Computed values

single Co adatom on the Mo(211) surface
functional: r²SCAN+rVV10
remark: this method missed its lab check on barriers; functionals disagree on its spin; the slab's magnetism may be an artefact
ΔE_hop, easy direction: 0.395 eV
E_a for hopping along the second-fastest diffusion direction: 1.447 eV
activation energy for adatom exchange with a surface atom: 1.593 eV